Within DFT-PBE, a sheet of WZrS4 is found to have a computed band-gap energy of 0.00 eV.

Within DFT-r2SCAN, spinel CdAl2O4 is found to have a computed band-gap energy of 3.24 eV.